{"formula": "orthorhombic MnO₅Sr₂Ti", "sg": "Ima2", "xc": "r²SCAN+U", "electric field gradient Vzz at Sr [×10²¹ V/m²]": -6.53, "strontium electric field gradient (EFG) asymmetry parameter": 0.42, "Sr quadrupolar coupling constant CQ (absolute value) [MHz]": 48.2, "highest nuclear quadrupole resonance frequency of strontium [MHz]": 7.91, "electric field gradient Vzz at Mn [×10²¹ V/m²]": 4.85, "manganese electric field gradient (EFG) asymmetry parameter": 0.18}
{"formula": "trigonal BiF₆MnNa", "sg": "P3̄1c", "xc": "r²SCAN+U", "electric field gradient Vzz at F [×10²¹ V/m²]": 6.67, "fluorine electric field gradient (EFG) asymmetry parameter": 0.47}